[PET-OMat-S (machine-learned potential)] orthorhombic SnGaAg5Cu (space group Amm2): bulk elastic modulus = 76 GPa
[PET-OMAD-S+D3(BJ) (machine-learned potential)] monoclinic Al2InSc2N5 (space group Cm): bulk elastic modulus = 203 GPa
[bond-order (force field)] trigonal ordered Zn0.125Cd0.875Te (space group P3m1): bulk elastic modulus = 38 GPa
[MACE-MPA-0 (machine-learned potential)] hexagonal RbC8 (space group P6/mmm): bulk elastic modulus = 94 GPa
[GGA-PBEsol] rhombohedral ordered Sc0.8In0.2N (space group R-3m): bulk elastic modulus = 207 GPa
[MACE-MPA-0 (machine-learned potential)] orthorhombic Ni2Ti2GeSi (space group Pmn2_1): bulk elastic modulus = 161 GPa
[MACE-MPA-0 (machine-learned potential)] triclinic Pb2Li6NaKO8 (space group P1): bulk elastic modulus = 60 GPa
[MACE-MPA-0 (machine-learned potential)] tetragonal Cd2HgMgTe4 (space group I-4): bulk elastic modulus = 34 GPa
[SevenNet-0+D3(BJ) (machine-learned potential)] monoclinic Al3P2As (space group Cm): bulk elastic modulus = 89 GPa
[PET-OMat-S+D3(BJ) (machine-learned potential)] monoclinic HgCd3STeSe2 (space group Cm): bulk elastic modulus = 46 GPa
[PET-OMat-S+D3(BJ) (machine-learned potential)] monoclinic Al4GaIn3P6As2 (space group Pm): bulk elastic modulus = 73 GPa
[r²SCAN] SrCa2La (space group P4/mmm): bulk elastic modulus = 18 GPa
[vdW-DF-cx] cubic ordered Cs0.75Rb0.25Cl (space group Im-3m): bulk elastic modulus = 24 GPa
[GGA-PBEsol] trigonal AlGaPSb (space group P3m1): bulk elastic modulus = 62 GPa
[PBE+D3(BJ)] rhombohedral Zn2NCl (space group R3m): bulk elastic modulus = 49 GPa
[PET-OMat-S (machine-learned potential)] In3Ga2P3As2 (space group R3m): bulk elastic modulus = 58 GPa